Calculated properties

[HSE06 on r2SCAN geometries] amorphous In-Ga oxide (In:Ga = 1:2), H atom (of a hydroxyl; nearest O at 1.016 and 1.58 Å; its O has Ga at 1.87 Å (which has 4 O), In at 2.17 Å (6 O)) at interstitial H (charge +1; as a hydroxyl; nearest metals Ga at 2.3 Å, In at 2.5 Å, Ga at 2.7 Å, Ga at 2.8 Å and In at 3.1 Å) (remark: such values missed their lab check, which had only other elements; a learned potential made the glass): electric quadrupole coupling constant C_Q of the ²H nucleus = 0.161 MHz, quadrupolar asymmetry = 0.14
[DFT-r2SCAN] amorphous InGaZnO4 of low density (5.24 g/cm³), H atom (neighbours Ga at 1.57 Å (which has 3 O), Zn at 1.87 Å (2 O); nearest O at 2.83 and 2.83 Å; H at 2.24 Å) at an O vacancy holding two H (charge 0; as two H on metals; the missing O was bonded to 2 Ga and 1 Zn; nearest metals Zn at 1.7 Å, Ga at 2.0 Å, Ga at 2.7 Å, Zn at 2.8 Å and Zn at 3.5 Å) (remark: such values missed their lab check, which had only other elements; a learned potential made the glass; includes a lasting rearrangement of the glass): electric quadrupole coupling constant C_Q of the ²H nucleus = 0.077 MHz, quadrupolar asymmetry = 0.24